First-principles data

We ran DFT (r2SCAN) on CrB-type CaSi and found that its density of electronic states g(E) within roughly 0.2 eV on either side of the Fermi level is 0.381 states/eV per atom and its average vF is 4.044 10⁵ m/s. We ran DFT (PBE) on TaRu2Ag [Fm-3m] and found that its volumetric mass density is 13.01 g/cm3, its nearest-neighbor distance averaged over all atoms is 2.730 Å, its lattice parameter a is 6.305 Å and its average distance from the Ta site to its 8 nearest neighbors is 2.730 Å. When LuF3 [P-3m1, #164] (P = 12 GPa) is calculated with HSE06@PBE, the theoretical Eg (direct) is 10.31 eV. We ran DFT (PBEsol) on ordered Ga0.5Al0.5N [R-3m, #166] and found that its volumetric mass density is 5.849 g/cm3, its nearest-neighbor distance averaged over all atoms is 2.055 Å, its lattice parameter a is 2.925 Å, its c-axis lattice parameter is 14.33 Å and its average distance from the Ga site to its 6 nearest neighbors is 2.098 Å.